Hf2InTe4 (P2/m), neutral Te vacancy (5-fold site), 28-atom cell, from the pure elements by PBEsol => energy of formation 2.01 eV
BaP$_{2}$Pt$_{2}$Y (P-3m1), neutral Ba vacancy defect, 24-atom host supercell, chemical potentials taken from the elemental phases by PBEsol => energy of formation 3.82 eV
B5P2AsSb2 (C2), (100) surface, 15.3 Å film by HSE06 => ionization potential (IP) 5.10 eV
NbSn5 (Pmma), Ti substituting for Nb, 1 in 4 by BLYP (remark: doubtful: it includes the strain energy of another functional's geometry) => substitution energy -0.55 eV
As$_{8}$Te$_{3}$ (C2/m) by r2SCAN+rVV10 (remark: doubtful: the average over energy may be far from the value at the Fermi level itself, and can even change the other way) => average DOS within approximately ±0.4 eV of the Fermi level 0.196 states/eV per atom
fluorite-type platinum dialuminide (Fm-3m), Zn dopant on a Pt site, with 12.5% zinc by HSE06 => average DOS within approximately ±0.4 eV of the Fermi level 0.325 states/eV per atom
BGa$_{2}$Mg$_{3}$Ru$_{3}$ (P31m), Hg dopant on a Ga site, site fraction 1/6 by r2SCAN+SOC (remark: doubtful: it includes the strain energy of another functional's geometry) => substitution energy 1.01 eV
CSe$_{3}$Ta$_{3}$, neutral C vacancy defect in a sheet, 28-atom host supercell, chemical potentials taken from the elemental phases by PET-MAD-S 1.6 (machine-learned potential) => energy of formation 2.98 eV
CaAu2Al (R-3m), (11-20) surface, 6.7 Å film by r2SCAN => workfunction 3.10 eV
Co$_{5}$Ni$_{4}$Ru (Pm) by PBEsol => ΔE$_{f}$ 0.04 eV atom⁻¹
Cu2ZnGeTe4 (I-42m), P substituting for Ge, 1 in 4 by r2SCAN (remark: doubtful) => substitution energy 1.18 eV
KO$_{4}$Pt$_{2}$Rb(010) slab (Amm2), film thickness 9.5 Å by TM => workfunction 3.47 eV